Simulation summary

fcc Co (111) on SrMg (110), coincidence cell 3
functional: r²SCAN+rVV10
interface separation energy: 2.42 J m-2
shortest interatomic distance across the interface: 2.59 Å
Φ(film) − Φ(substrate): 2.41 eV

LaBr3 (10-11) on PdSe2 (001)
functional: r²SCAN+rVV10
interface separation energy: 0.235 J m-2
shortest interatomic distance across the interface: 3.16 Å
interfacial dipole: 0.249 eV

Ti (0001) on Ni (111)
functional: r²SCAN+rVV10
interface separation energy: 5.70 J m-2
shortest interatomic distance across the interface: 2.30 Å

TaB (010) on body-centered cubic W (100), coincidence cell 4
functional: r²SCAN+rVV10
interface separation energy: 5.75 J m-2
shortest interatomic distance across the interface: 2.15 Å
Φ(film) − Φ(substrate): 0.520 eV

Fm-3m Ag(110) on Fddd Sc2Te3(001)
functional: r²SCAN+rVV10
remark: this method failed a lab check: work of separation
interface separation energy: 1.07 J m-2

Cmc21 Si2N2O(110) on P63mc AlN(11-20)
functional: r²SCAN+rVV10
interface separation energy: 3.41 J m-2
shortest interatomic distance across the interface: 1.72 Å
interfacial dipole: 0.287 eV

P63/mmc Ru(0001) on R-3m Sb2Te2Se(0001)
functional: r²SCAN+rVV10
remark: this method failed a lab check: work of separation
interface separation energy: 1.69 J m-2

rhombohedral MoS2 (0001) on hexagonal CdS (0001)B, coincidence cell 2
functional: r²SCAN+rVV10
interface separation energy: 0.399 J m-2
shortest interatomic distance across the interface: 2.56 Å
interfacial dipole: -0.344 eV

Li (110) on ErAs (100)
functional: r²SCAN+rVV10
interface separation energy: 1.27 J m-2
shortest interatomic distance across the interface: 2.62 Å
Φ(film) − Φ(substrate): -0.862 eV

Nb (110) on body-centered cubic W (110), coincidence cell 2
functional: r²SCAN+rVV10
interface separation energy: 5.38 J m-2
shortest interatomic distance across the interface: 2.57 Å
Φ(film) − Φ(substrate): -0.291 eV

AlSb (110) on ferroelectric orthorhombic HfO2 (110)
functional: r²SCAN+rVV10
interface separation energy: 1.15 J m-2
shortest interatomic distance across the interface: 1.79 Å
interfacial dipole: 2.29 eV

AgGaTe2 (103) on BaO (100)
functional: r²SCAN+rVV10
interface separation energy: 0.493 J m-2
shortest interatomic distance across the interface: 2.11 Å
interfacial dipole: 1.74 eV